Simulation summary

Q: What does DFT (r2SCAN) give for Mn3 P2 Ti1 (P2₁/m)?
A: The density is 5.95 g/cm³, the energy relative to competing phases is 20 meV per atom, the E_coh is 4.31 eV per atom and the D(EF) is 0.55 per eV per atom.